Computed values

Crystal & Symmetry & System & Theory & Remark & Result \\
\hline
Mo3Al & #223 & Cr impurity, rich limits set by the pure elements or spontaneous vacancies, ignoring other compounds & RPBE on r2SCAN geometries & the same calculation in r2SCAN missed its lab check; this route is in doubt & equilibrium E_a for Mo-vacancy-assisted diffusion from the ground-state site, Mo-rich 5.96 eV; equilibrium E_a for Mo-vacancy-assisted diffusion from the ground-state site, Al-rich 5.65 eV \\
Mo2C & Pbcn & dissolved K, rich limits set by the pure elements or spontaneous vacancies, ignoring other compounds & optB86b-vdW on r2SCAN geometries & the same calculation in r2SCAN missed its lab check & equilibrium E_a for Mo-vacancy-assisted diffusion from the ground-state site, Mo-rich 4.92 eV; equilibrium E_a for Mo-vacancy-assisted diffusion from the ground-state site, C-rich 4.64 eV \\